A neutral Te vacancy in a sheet of In2TeS (36-atom cell) was studied in r2SCAN, where its thickness between the outermost atoms equals 5.438 Å, its average outward breathing displacement of the defect's nearest neighbours equals -0.376 Å and its largest host-atom relaxation distance equals 0.444 Å.